{"formula": "gas-phase ion-pair formation e⁻ + ScCl2(NMe2) → ScCl2⁻ + NMe2⁺ (rearranged) + e⁻", "xc": "CCSD(T)//ωB97X-D3(BJ)", "remark": "not checked against measurements; spin-contaminated", "thermochemical threshold Eth(0 K) [eV]": 8.29}
{"formula": "SiFI2* → SiI2* + F* on the Mo/Si-terminated (110) surface of tetragonal MoSi2", "xc": "RPBE//rev-vdW-DF2", "activation energy from the adsorbed reactant [eV]": 1.33}
{"formula": "CH3CH2I(a) → C2H5(a) + I(a) on the Ru(0001) surface with a preadsorbed fluorine density of 11.8 atoms/nm²", "case": "A = 1.02 nm²", "xc": "r2SCAN+rVV10//rev-vdW-DF2", "remark": "the same calculation in rev-vdW-DF2 missed its lab check on clean surfaces' barriers; the layer rearranges into a higher form than its reference, and a lower one may exist; the barrier may be far too high, as the path may not begin at the reactant's lowest pose; only an estimate, as no saddle converged", "reverse reaction barrier with respect to separately adsorbed products [eV]": 1.66}
{"formula": "gas-phase formation of HfH3(CH3O) and AlH2(CH3O) from HfH2(CH3O)2 and AlH3 via ligand exchange", "xc": "ωB97M-V//ωB97X-D3(BJ)", "remark": "not checked against measurements; the saddle lies below the separated products", "H(TS) − H(separated reactants) at 298 K on the singlet (S = 0) surface [kJ mol⁻¹]": -59.2}
{"formula": "amorphous Ga-Zn-O with Ga:Zn = 5:1", "case": "O atom (bonded to 3 Ga; to 4 Ga without the defect; 2.45 Å from the defect) at an O vacancy (charge 0; the missing O was bonded to 3 Ga; nearest metals Ga at 1.4 Å, Ga at 1.6 Å, Ga at 2.0 Å, Ga at 2.8 Å and Zn at 3.1 Å)", "xc": "LAK on r2SCAN geometries", "remark": "such values missed their lab check; a learned potential made the glass", "electric quadrupole coupling constant C_Q of the O-17 nucleus [MHz]": 4.49}
{"formula": "Zn in fcc Ir (at the Σ3 (111)[1-10] coherent twin STGB)", "case": "Ir-site substitution, solute areal density 1.3 nm⁻²", "xc": "r2SCAN meta-GGA", "shortest Zn–Ir interatomic distance [Å]": 2.72, "net Bader charge of the Zn solute atom [e]": 0.69, "Δδn (normal expansion, relative to clean GB) [Å]": -0.01}
{"formula": "Al3Sc", "sg": "#221", "case": "Ga solute atom at an Al lattice site, coherent TB on (111),, twinned by reflection", "xc": "r2SCAN (VASP)", "Bader charge of Ga at the site nearest the fault plane [e]": -1.2, "minimum Ga–Al separation for the site nearest the fault plane [Å]": 2.720, "off-center displacement of Ga at the site closest to the fault plane [Å]": 0.04, "net atomic charge of Ga from Bader analysis, far from the fault [e]": -1.0, "shortest nearest-neighbour distance d(Ga–Sc) at a site remote from the fault [Å]": 2.873, "off-site shift Δr(Ga) at a site remote from the fault [Å]": 0.00}
{"formula": "surface step H2O* + O* → 2 OH* on the Mo(110) surface at a preadsorbed O coverage of 8.0 nm⁻²", "case": "A = 1.12 nm²", "xc": "optB88-vdW//rev-vdW-DF2", "remark": "the same calculation in rev-vdW-DF2 missed its lab check on clean surfaces' barriers; the layer rearranges into a higher form than its reference, and a lower one may exist", "energy barrier measured from the isolated adsorbed reactants [eV]": 0.53, "reverse reaction barrier with respect to separately adsorbed products [eV]": 0.76, "ΔΔE_TS (covered − clean, each vs. gas phase) [eV]": 0.66}
{"formula": "unmodified tantalum (110)", "case": "ordered monolayer of the carboxylic acid C3H6O2 (R-COOH → RCOO* + ½ H2, R = ethyl), 5.21 molecules per square nanometre, with 2 in the computational cell", "xc": "r2SCAN+rVV10 on rev-vdW-DF2 geometries", "remark": "not checked against measurements", "work function of the surface without the monolayer [eV]": 5.00}
{"formula": "Rh/Nb(110), single adatom at a close-packed step", "xc": "transition-state theory on PBEsol", "remark": "the same calculation in r2SCAN+rVV10 missed its lab check on barriers; the prefactor is assumed, and may be tenfold off", "kex,down per path (T = 25 °C) [s⁻¹]": 1200, "kex,down per path (T = 100 °C) [s⁻¹]": 83000, "kex,down per path (T = 250 °C) [s⁻¹]": 1e+07, "kex,down per path (T = 400 °C) [s⁻¹]": 1.4e+08}
{"formula": "tetragonal rutile O2Sn", "case": "substitutional technetium on the tin site (Tc(Sn)), charge +1, spin 1, about C2h symmetry, nucleus: Sn with 6 O at 2.05 to 2.14 Å, 3.73 Å from the atom with the most spin, mean of 4 alike", "xc": "r2SCAN on HSE06 geometries", "remark": "the isotropic part lacks core polarization", "isotropic component of the tin-119 hyperfine tensor [MHz]": -54.9, "anisotropic part (A∥ − a)/2 of the ¹¹⁹Sn hyperfine interaction [MHz]": -2.97}
{"formula": "beta-Ga2O3", "sg": "C2/m", "case": "Te on O's site, charge +2, on the O site with 3 Ga at 1.84 to 1.94 Å", "xc": "r2SCAN meta-GGA", "q_Bader(O) for one atom 3.0 Å from the defect center [e]": -1.31, "mean Bader charge per atom for 3 O atoms lying 3.1 Å from the defect center [e]": -1.28, "q_Bader(Ga) for one atom 3.1 Å from the defect center [e]": 1.90, "mean Bader charge per atom for 2 O atoms lying 3.2 Å from the defect center [e]": -1.31, "Bader charge of one Ga atom 3.2 Å from the defect center (lower value of the 2 types at that distance) [e]": 1.90, "Ga QTAIM charge (single atom, 3.2 Å from the defect centre, higher-valued of 2 site types there) [e]": 2.00}